Computed values

amorphous HfO2 with 6.7 OH/nm², gain peak (mostly the antisymmetric C-H stretch of CH3 bonded to Si) in the infrared difference spectrum (after less before, reacting groups only, field normal to the surface, 20 cm-1 line width) of the step O-H* + SiMe3(NMe2) → O-SiMe3* + HNMe2, lateral cell size 1.2 nm²; r²SCAN+rVV10 (remark: not checked against measurements; one small patch, and a learned potential made the glass; the product may have lower forms); per-cell gain in infrared absorption intensity, given as that of one equally tall line 19 km/mol
bare Rh(111), gain peak (mostly the antisymmetric C-H stretch of CH3 bonded to In) in the infrared difference spectrum (after less before, reacting groups only, field normal to the surface, 20 cm-1 line width) of the step InMe3 → InMe2* + Me*, 1.0 nm² cell; r²SCAN+rVV10 (remark: not checked against measurements; the product may have lower forms); per-cell gain in infrared absorption intensity, given as that of one equally tall line 5.7 km/mol
pristine TiN(100), gain peak (mostly the umbrella of CH3 bonded to Si) in the infrared difference spectrum (after less before, reacting groups only, field normal to the surface, 20 cm-1 line width) of the step SiMe3Cl → SiMe3* + Cl*, lateral cell size 1.2 nm²; r²SCAN+rVV10 (remark: not checked against measurements; the product may have lower forms); per-cell gain in infrared absorption intensity, given as that of one equally tall line 11 km/mol
Si(110) covered with hydrogen except at the reacting site, gain peak (mostly the symmetric Ge-H stretch of GeH3 bonded to Ge) in the infrared difference spectrum (after less before, reacting groups only, field normal to the surface, 20 cm-1 line width) of the step Ge2H6(g) → Ge2H5* + H* (at two bonded surface atoms (bare Si and bare Si)), lateral cell size 1.3 nm²; r²SCAN+rVV10 (remark: not checked against measurements; the product may have lower forms); per-cell gain in infrared absorption intensity, given as that of one equally tall line 62 km/mol
bare (0001)-oriented Ru, gain peak (mostly the Si-H stretch of SiH bonded to three Ru) in the infrared difference spectrum (after less before, reacting groups only, field normal to the surface, 20 cm-1 line width) of the step SiH3(NiPr2) → SiH3* + NiPr2*, lateral cell size 1.0 nm²; r²SCAN+rVV10 (remark: not checked against measurements; the product may have lower forms); per-cell gain in infrared absorption intensity, given as that of one equally tall line 23 km/mol
(0001) face of beta-Si3N4 carrying 6.0 OH sites and 6.0 NH sites per nm², gain peak (mostly the rock of CH3 bonded to N) in the infrared difference spectrum (after less before, reacting groups only, field normal to the surface, 20 cm-1 line width) of the step O-H* + Hf(NMe2)4 → O-Hf(NMe2)3* + HNMe2, lateral cell size 1.5 nm²; r²SCAN+rVV10 (remark: not checked against measurements; the product may have lower forms); per-cell gain in infrared absorption intensity, given as that of one equally tall line 12 km/mol
α-cristobalite SiO2(101) with a single-silanol density of 4.9 nm⁻², gain peak (mostly the rock of CH3 bonded to N) in the infrared difference spectrum (after less before, reacting groups only, field normal to the surface, 20 cm-1 line width) of the step Zn-O-H* + Hf(NMe2)4 → Zn-O-Hf(NMe2)3* + HNMe2 (earlier: ZnMe2 binds at O-H and loses Me as CH4, then H2O replaces the grafted group's Me with OH, releasing CH4), lateral cell size 1.6 nm²; r²SCAN+rVV10 (remark: not checked against measurements; the product may have lower forms); per-cell gain in infrared absorption intensity, given as that of one equally tall line 21 km/mol
bare (110)-oriented Mo, gain peak (mostly the Si-H stretch of SiH bonded to four Mo) in the infrared difference spectrum (after less before, reacting groups only, field normal to the surface, 20 cm-1 line width) of the step SiH2Cl* → SiH2* + Cl* (earlier: SiH2Cl2 dissociates at its bond to Cl), lateral cell size 1.1 nm²; r²SCAN+rVV10 (remark: not checked against measurements; the product may have lower forms); per-cell gain in infrared absorption intensity, given as that of one equally tall line 31 km/mol